First-principles data

formula & symmetry & method & result \\
\hline
Bi2MnPd8 & Immm & r2SCAN meta-GGA & magnitude of the Bi quadrupole coupling constant 191 MHz; highest nuclear quadrupole resonance frequency of bismuth 31.0 MHz \\
Sr4AsS2Cl & I4/mmm & r2SCAN+rVV10 & magnitude of the S quadrupole coupling constant 0.645 MHz; highest nuclear quadrupole resonance frequency of sulfur 0.322 MHz; electric field gradient (EFG) V_zz at chlorine nuclei 0.46 ×10²¹ V/m²; electric field gradient asymmetry η at the chlorine nucleus 0.00; magnitude of the Cl quadrupole coupling constant 0.910 MHz; highest nuclear quadrupole resonance frequency of chlorine 0.455 MHz \\
BeCrEr3S7 & P6_3 & r2SCAN meta-GGA & magnitude of the Cr quadrupole coupling constant 3.97 MHz; highest nuclear quadrupole resonance frequency of chromium 1.98 MHz \\
CuGeScTe3 & Cmcm & r2SCAN+rVV10 & magnitude of the Sc quadrupole coupling constant 6.85 MHz; highest nuclear quadrupole resonance frequency of scandium 1.37 MHz; electric field gradient (EFG) V_zz at germanium nuclei -1.68 ×10²¹ V/m²; electric field gradient asymmetry η at the germanium nucleus 0.91; magnitude of the Ge quadrupole coupling constant 7.97 MHz; highest nuclear quadrupole resonance frequency of germanium 1.23 MHz \\
Ge2La5Sb & I4/mcm & r2SCAN meta-GGA & magnitude of the Sb quadrupole coupling constant 9.30 MHz; highest nuclear quadrupole resonance frequency of antimony 2.79 MHz \\
C9H8ClNO3 & P-1 & r2SCAN+rVV10 & magnitude of the Cl quadrupole coupling constant 67.9 MHz; highest nuclear quadrupole resonance frequency of chlorine 34.2 MHz \\
InLaS2 & R3m & r2SCAN+rVV10 & magnitude of the In quadrupole coupling constant 65.5 MHz; highest nuclear quadrupole resonance frequency of indium 10.9 MHz \\
Ba2Mg4Sn3Sb & P-4m2 & r2SCAN meta-GGA & magnitude of the Sb quadrupole coupling constant 298 MHz; highest nuclear quadrupole resonance frequency of antimony 89.4 MHz \\
BaGaInPd2 & P4/nmm & r2SCAN meta-GGA & magnitude of the In quadrupole coupling constant 61.9 MHz; highest nuclear quadrupole resonance frequency of indium 10.3 MHz; electric field gradient (EFG) V_zz at gallium nuclei 6.39 ×10²¹ V/m²; electric field gradient asymmetry η at the gallium nucleus 0.00; magnitude of the Ga quadrupole coupling constant 26.4 MHz; highest nuclear quadrupole resonance frequency of gallium 13.2 MHz \\
MgPd12Ti6 & R-3 & r2SCAN meta-GGA & magnitude of the Ti quadrupole coupling constant 2.61 MHz; highest nuclear quadrupole resonance frequency of titanium 0.515 MHz \\
Cs2O4PtRb2 & C2/m & r2SCAN meta-GGA & magnitude of the Rb quadrupole coupling constant 25.5 MHz; highest nuclear quadrupole resonance frequency of rubidium 14.1 MHz; electric field gradient (EFG) V_zz at oxygen nuclei 9.89 ×10²¹ V/m²; electric field gradient asymmetry η at the oxygen nucleus 0.25; magnitude of the O quadrupole coupling constant 6.12 MHz; highest nuclear quadrupole resonance frequency of oxygen 1.81 MHz \\
Sr2Mg3Al & R-3m & r2SCAN meta-GGA & magnitude of the Mg quadrupole coupling constant 1.01 MHz; highest nuclear quadrupole resonance frequency of magnesium 0.298 MHz; electric field gradient (EFG) V_zz at aluminum nuclei 1.13 ×10²¹ V/m²; electric field gradient asymmetry η at the aluminum nucleus 0.00; magnitude of the Al quadrupole coupling constant 4.02 MHz; highest nuclear quadrupole resonance frequency of aluminum 1.21 MHz \\
BaCo2Ge2 & Fddd & r2SCAN meta-GGA & magnitude of the Co quadrupole coupling constant 33.2 MHz; highest nuclear quadrupole resonance frequency of cobalt 6.51 MHz; electric field gradient (EFG) V_zz at germanium nuclei 10.8 ×10²¹ V/m²; electric field gradient asymmetry η at the germanium nucleus 0.40; magnitude of the Ge quadrupole coupling constant 51.4 MHz; highest nuclear quadrupole resonance frequency of germanium 8.46 MHz \\
MoPt6Al & P4/mmm & r2SCAN meta-GGA & magnitude of the Al quadrupole coupling constant 0.165 MHz; highest nuclear quadrupole resonance frequency of aluminum 0.049 MHz \\
AlI4Na & Pnma & r2SCAN+rVV10 & magnitude of the Al quadrupole coupling constant 1.85 MHz; highest nuclear quadrupole resonance frequency of aluminum 0.491 MHz \\
BaCaGa2Si2 & P63/mmc & r2SCAN meta-GGA & magnitude of the Ca quadrupole coupling constant 0.690 MHz; highest nuclear quadrupole resonance frequency of calcium 0.148 MHz; electric field gradient (EFG) V_zz at gallium nuclei 1.65 ×10²¹ V/m²; electric field gradient asymmetry η at the gallium nucleus 0.00; magnitude of the Ga quadrupole coupling constant 6.83 MHz; highest nuclear quadrupole resonance frequency of gallium 3.41 MHz \\
NaGeVSe3 & P21/m & r2SCAN+rVV10 & magnitude of the Ge quadrupole coupling constant 40.6 MHz; highest nuclear quadrupole resonance frequency of germanium 6.77 MHz; electric field gradient (EFG) V_zz at vanadium nuclei 3.01 ×10²¹ V/m²; electric field gradient asymmetry η at the vanadium nucleus 0.35; magnitude of the V quadrupole coupling constant 3.78 MHz; highest nuclear quadrupole resonance frequency of vanadium 0.800 MHz \\
As2KNiV & I-4m2 & r2SCAN meta-GGA & magnitude of the V quadrupole coupling constant 5.50 MHz; highest nuclear quadrupole resonance frequency of vanadium 1.18 MHz; electric field gradient (EFG) V_zz at nickel nuclei 2.85 ×10²¹ V/m²; electric field gradient asymmetry η at the nickel nucleus 0.00; magnitude of the Ni quadrupole coupling constant 11.2 MHz; highest nuclear quadrupole resonance frequency of nickel 5.59 MHz \\
Cu2MgSnTe4 & Pmn2_1 & r2SCAN+rVV10 & magnitude of the Mg quadrupole coupling constant 0.650 MHz; highest nuclear quadrupole resonance frequency of magnesium 0.184 MHz; electric field gradient (EFG) V_zz at tin nuclei 0.91 ×10²¹ V/m²; electric field gradient asymmetry η at the tin nucleus 0.38 \\
Ga2Th & P6/mmm & r2SCAN meta-GGA & magnitude of the Ga quadrupole coupling constant 9.36 MHz; highest nuclear quadrupole resonance frequency of gallium 4.68 MHz \\
LiOSc2Sn & P4/mmm & r2SCAN meta-GGA & magnitude of the O quadrupole coupling constant 0.390 MHz; highest nuclear quadrupole resonance frequency of oxygen 0.117 MHz \\
BaCsCuF6 & C2/m & r2SCAN meta-GGA & magnitude of the Ba quadrupole coupling constant 87.2 MHz; highest nuclear quadrupole resonance frequency of barium 44.9 MHz \\
Ag5Al4Ca2 & Fmmm & r2SCAN meta-GGA & magnitude of the Al quadrupole coupling constant 8.28 MHz; highest nuclear quadrupole resonance frequency of aluminum 2.45 MHz \\
CaMg2(PO4)2 & P-3 & r2SCAN meta-GGA & magnitude of the Mg quadrupole coupling constant 5.73 MHz; highest nuclear quadrupole resonance frequency of magnesium 1.72 MHz; electric field gradient (EFG) V_zz at phosphorus nuclei -1.02 ×10²¹ V/m²; electric field gradient asymmetry η at the phosphorus nucleus 0.00 \\